Hg4SSe2Te in I-42m; PET-MAD-S 1.6+D3(BJ) (machine-learned potential); compression modulus: 49 GPa
K3Na6As2P in Immm, No. 71, +3% (010) biaxial strain, out-of-plane dimension fixed; DFT-HSE06 (remark: without LO-TO splitting); highest optical phonon frequency at Γ: 197 1/cm
tantalum diselenide in R-3m, No. 166; DFT (LDA); computed energy gap: 0.00 eV; vs experiment: TaSe2 (2H, P63/mmc): band gap 0 eV (a metal, no gap)
FeIn in P6/mmm, No. 191; DFT-r2SCAN; ρ_calc: 7.631 g/cm^3; mean nearest-neighbour (NN) spacing: 2.684 Å; length of lattice vector a: 5.295 Å; unit-cell parameter c: 4.588 Å; mean bond length between the Fe site and its 10 nearest neighbours: 2.691 Å